First-principles data

addition reaction WO$_{2}$Cl$_{2}$ + Si$_{2}$H$_{6}$ → WO(SiH$_{3}$O)(SiH$_{3}$)Cl$_{2}$ in the gas phase by ωB97X-D3(BJ) -> partial charge on the product's tungsten atom (Hirshfeld scheme) 0.65 e, Si Hirshfeld charge (reaction site, product) 0.42 e
N_O defect in a-In-Ga-Zn-O with a cation ratio of In:Ga:Zn = 1:4:1, charge -1, as a nitride ion, with N bonded to Ga at 1.91 Å, Ga at 1.96 Å, Ga at 1.96 Å, Ga at 1.99 Å by r²SCAN (remark: a learned potential made the glass) -> highest local vibrational mode frequency of the defect (harmonic, frozen host) 660 cm⁻¹, net charge on that N (Bader partitioning) -1.61 e
gas-phase dissociation HfMeCl2 → HfMeCl + Cl by r²SCAN-D4//ωB97X-D3(BJ) (remark: not checked against measurements) -> bond dissociation energy D_0 5.49 eV
lone lithium adatom on suspended monolayer 1H-MoS$_{2}$ with a molybdenum monovacancy by rev-vdW-DF2 on r²SCAN+rVV10 geometries (remark: not checked against measurements; a trap on the path costs more to leave; leaving the opening costs more) -> through-plane migration barrier across the sheet from the landing site 0.01 eV
Ag(111) with an adatom, reaction AgI* + PMe3(g) → AgI(PMe3)* at the added Ag atom (originally bonded to 3 Ag), 1.80 nm² cell by r²SCAN+rVV10 (remark: not checked against measurements) -> ΔE$_{uptake}$ of the ligand -1.56 eV
aqueous conversion of [Ni(OH)2(H2O)4]⁺ (octahedral, doublet) to [Ni(OH)2(H2O)3]⁺ (square pyramidal, doublet), water gained or lost referenced to the liquid by r²SCAN-D4/SMD//B3LYP-D4 with no outer waters (remark: not checked against measurements) -> standard Gibbs free energy change at 25 °C 18.6 kJ/mol
amorphous InGaZnO$_{4}$ cooled from the melt at 270 K/ps, O atom (bonded to 2 Ga and 1 Zn at 1.83 to 1.97 Å), sample 7, generated by quenching, no defect introduced by LAK on r²SCAN geometries (remark: such values missed their lab check; a learned potential made the glass) -> electric quadrupole coupling constant C_Q of the O-17 nucleus 4.30 MHz
clean Cu(111), ordered monolayer of the thiol C6H5F9S (R-SH → RS* + ½ H2, R = 1H,1H,2H,2H-perfluorohexyl), areal density 3.64 nm⁻², 2-molecule supercell by r²SCAN+rVV10 on rev-vdW-DF2 geometries (remark: not checked against measurements; without the metal adatoms that real thiolates bind) -> ΔE$_{rxn}$ per molecule (vs uncoated surface + gas, negative if favourable) -1.86 eV
the gas-phase reaction Hf(CH3)2Cp2 → Hf(cyclo[CCHCHCHCH])(CH3)Cp + CH4 by PBE0-D3(BJ) -> absolute value of the TS imaginary frequency 789 cm⁻¹, C-H bond length in the transition state (breaking bond) 1.648 Å, Hf-C bond length in the transition state (breaking bond) 2.471 Å, C-H bond length in the transition state (forming bond) 1.275 Å
monoclinic hafnium oxide by r²SCAN -> upper edge of the phonon spectrum (144-site supercell, LO-TO splitting neglected) 820 cm⁻¹
gas-phase dissociative ionization e⁻ + Ni(CO)3(py) → Ni(CO)3⁺ + pyridine + 2 e⁻, py: pyridine by PBE0-D3(BJ)//ωB97X-D3(BJ) (remark: not checked against measurements; the double hybrid and the other functionals disagree) -> thermodynamic threshold (T = 0 K) 8.57 eV
gas-phase dissociation GaH3(NCMe)⁺ → GaH2(NCMe)⁺ + H, NCMe: acetonitrile by ωB97M-V//ωB97X-D3(BJ) (remark: not checked against measurements) -> dissociation energy at 0 K 0.09 eV